DFT results

When Ni3Sn-type Al3La (P63/mmc) (at the r2SCAN equilibrium geometry) is calculated with LAK, the ρλ along the a axis at constant λ is 37.2 ×10⁻¹⁶ Ω m², the ρ₀λ product along c (constant mean free path approximation) is 13.0 ×10⁻¹⁶ Ω m² and the ρ·λ (constant-MFP model, with ρ taken as 3/Tr σ) is 22.9 ×10⁻¹⁶ Ω m². We ran detailed balance with unit sticking on r²SCAN+rVV10//rev-vdW-DF2 on SiCl3F adsorbed on Si-terminated TiSi2(111) (Strukturbericht C54) (remark: the same calculation in rev-vdW-DF2 missed its lab check on binding energies) and found that its log10 of the desorption rate constant in s⁻¹ at 200 °C is 12.7, its log10 of the desorption rate constant in s⁻¹ at 300 °C is 13.2 and its log10 of the desorption rate constant in s⁻¹ at 400 °C is 13.5. When SrTiO3 perovskite with 2 La on Sr sites and 1 strontium vacancy per 8 f.u. (lowest-energy configuration found, relaxed to zero stress, space group P-4m2) is calculated with DD-PBE0 on r²SCAN+rVV10 geometries (remark: not checked against measurements), the computed bandgap is 3.5 eV. When a free pair of neutral fluorine and osmium atoms (b = 0 trajectory on the lowest electronic state found, as a function of relative translational energy) is calculated with scalar-relativistic Hartree-Fock (remark: not checked against measurements), the internuclear separation at closest approach for E = 300 eV is 0.700 Å, the internuclear separation at closest approach for E = 1000 eV is 0.501 Å and the internuclear separation at closest approach for E = 3000 eV is 0.3414 Å. We ran HSE on polar orthorhombic (Pca21) ZrO2 with Tb on 6.25% of the cation sites and compensating vacancies on 1.56% of the O sites (stress-free, one quasi-random Zr30Tb2O63 cell) (remark: not checked against measurements; 4f levels left out) and found that its computed bandgap (counting any defect levels) is 5.1 eV. We ran r²SCAN on SiGe (F-43m) with P on 1.56% of the Ge sites (3.7×10²⁰ cm⁻³) (ordered alloy, periodic array of neutral dopants, at the undoped r2SCAN lattice, no spin-orbit coupling) (remark: not checked against measurements) and found that its energy separation of the L valley from the lowest conduction band minimum in the undoped crystal is 0.421 eV and its doping-induced shift of the L valley relative to the conduction band edge is -0.035 eV. We ran PBEsol (partly with r²SCAN force constants) + T-matrix and Boltzmann transport on interstitial Mg in 3C-SiC (F-43m) (charge +2, no free-carrier scattering) (remark: the same calculation in r2SCAN missed its lab check on dopants that give free carriers; the defect's scattering is probably a little low; may not be converged in the phonon mesh) and found that its κ_lat(300 K) at a defect concentration of 1×10¹⁷ cm⁻³ is 482 W/m·K, its lattice thermal conductivity κ_L (300 K, 1e18 defects/cm³) is 474 W/m·K, its k_L (300 K, defect conc. 1e19 cm⁻³) is 417 W/m·K, its k_ph (300 K, defect conc. 1e20 cm⁻³) is 257 W/m·K and its k_L (300 K, defect conc. 1e21 cm⁻³) is 119 W/m·K. When Cl⁻ production by DEA to gas-phase SbCl2(SH) with SbCl(SH) as the neutral fragment is calculated with r²SCAN-D4//ωB97X-D3(BJ) (remark: not checked against measurements), the thermodynamic threshold energy at 0 K is -0.22 eV. We ran detailed balance with unit sticking on RPBE//rev-vdW-DF2 on atomic F adsorbed on Al/Ir-terminated IrAl(110) (remark: the same calculation in rev-vdW-DF2 missed its lab check on binding energies) and found that its log10 of the desorption rate constant in s⁻¹ at 200 °C is -29.1, its log10 of the desorption rate constant in s⁻¹ at 300 °C is -21.6 and its log10 of the desorption rate constant in s⁻¹ at 400 °C is -16.3. When the gas-phase ion-pair formation e⁻ + As(OH)2 → As(OH)⁺ + OH⁻ + e⁻ is calculated with PBE0-D3(BJ)//ωB97X-D3(BJ) (remark: not checked against measurements), the thermodynamic threshold energy at 0 K is 10.36 eV. When a freestanding Hf0.5Zr0.5O2 membrane with (010) faces and 6 cation layers, derived from the monoclinic P21/c polymorph (Hf planes alternating with Zr planes, each surface with 2 excess O bound as peroxo species per 27 Å² cell) is calculated with r²SCAN on r²SCAN+rVV10 geometries (remark: not checked against measurements), the surface energy (mean of both faces, relative to the crystal and free O2 at 0 K) is 1.5 J m⁻², the energy measured from the monoclinic (P21/c) bulk and a reservoir of free O2 at 0 K is 426.9 meV per cation, the E_ads per O bound as peroxide (vs. bare film + O2, negative if favorable) is 0.067 eV and the absolute value of the vacuum-level discontinuity across the film is 0.02 eV. When a hydrogen–chlorine defect pair (H_i–Cl_O) in alpha-Al2O3 (R-3c) (defect charge +1, electron spin 1/2, point symmetry ~C1) is calculated with r²SCAN on HSE06 geometries (remark: this charge is never the stable one), the total spin population on the Al atoms is 0.02 electrons, the total spin population on the Cl atoms is 0.00 electrons, the total spin population on the H atoms is 0.64 electrons and the total spin population on the O atoms is 0.34 electrons. When substitutional tin on the arsenic site (SnAs) in aluminum arsenide (AlAs) is calculated with DD-RSH-CAM, the nearest-neighbour Sn–Al distance, charge state +2 is 2.62 Å, the Sn dopant offset from the lattice site at q = +2 is 0.19 Å, the nearest-neighbour Sn–Al distance, charge state +1 is 2.58 Å, the Sn dopant offset from the lattice site at q = +1 is 0.18 Å, the nearest-neighbour Sn–Al distance, charge state 0 is 2.57 Å and the Sn dopant offset from the lattice site at q = 0 is 0.08 Å. When an inhibitor layer of ethanol (bound by EtOH → C2H5O* + ½ H2) on W(110) (clean surface) (grafting density 0.7 molecules/nm², 1.48 nm² simulation cell) is calculated with r²SCAN+rVV10, the Φ is 4.41 eV. We ran PBE0-D3(BJ)//ωB97X-D3(BJ) on the reactant complex of the gas-phase abstraction MoBr4 + H → MoBr3 + HBr (quartet) (remark: not checked against measurements) and found that its enthalpy minus the summed enthalpies of the isolated reactants, all at 298 K is -36.1 kJ/mol. We ran ωB97M(2)//PBE0-D3(BJ) on the gas-phase reaction TaCl(OiPr)4 → TaCl(OiPr)3 + OiPr (remark: not checked against measurements) and found that its bond dissociation enthalpy at 298 K is 451.2 kJ/mol.